Calculated properties

formula; space group; case; theory; result
Rb2AuI4; Pbam, no. 55; -; DFT-r2SCAN; formation enthalpy -1.01 eV atom⁻¹
Y2MnFeO6; P21/c, no. 14; -; DFT-HSE06; "calculated E_g (direct) 2.23 eV; calculated band gap with SOC 2.21 eV"
Ni5ZnAl2; Cmmm, no. 65; (221) facet, spin-unpolarized; DFT-r2SCAN; γ_surf 2.01 J m-2
Rb2PtC2; P-3m1, no. 164; temperature: 300, grain: 20, mass of: Rb, mass: 300.0; Boltzmann equation in r²SCAN, with Rb's mass set to 300; "Tr(κ_ph)/3 at T = 300 K from the phonon Boltzmann equation at the r2SCAN level, with one atomic species assigned a different mass 7.21 W/mK; r2SCAN Boltzmann-transport lattice thermal conductivity κ_l along the best-conducting direction at 300 K after mass substitution on one element 19.23 W/mK; lattice thermal conductivity along the least conductive direction at 300 K (BTE, r2SCAN, one element's atomic mass modified) 1.20 W/mK; lattice thermal conductivity anisotropy κ_max/κ_min at 300 K with one element's mass changed (BTE, r2SCAN) 16.06; mean phonon thermal conductivity of the isotopically pure crystal at 300 K from the Boltzmann transport equation in r2SCAN, with the mass of one element altered 7.25 W/mK; mean fractional linewidth ⟨Γ/ω⟩ at T = 300 K from the phonon BTE (r2SCAN, one element assigned a different mass) 2.63 %"